Computed values

wurtzite AlN in P63mc, Zn on Al's site, charge -1
functional: DFT-r2SCAN
Zn off-centering distance d_off: 0.02 angstrom

silicon, substitutional Zn atom, net charge -2 e
functional: DFT-r2SCAN
Zn off-centering distance d_off: 0.01 angstrom